DFT results

a free-standing (011) film of 8 cation layers cut from monoclinic (P21/c) ZrO2, 1×2 cell, bare
functional: r2SCAN+rVV10
remark: not checked against measurements
surface stress f along the 5.13 Å cell axis (f > 0 for tension): -1.31 N/m
surface stress f$_{⊥}$ (perpendicular to the 5.13 Å cell edge, positive for tension): 2.10 N/m
magnitude of the surface shear stress along the 5.13 Å cell edge: 0.26 N/m